Simulation summary

| Compound | Symmetry | Theory | Luminous transmittance of a 10 nm thick film [%] |
|---|---|---|---|
| CuAuSb2 | Amm2 | r²SCAN | 28 |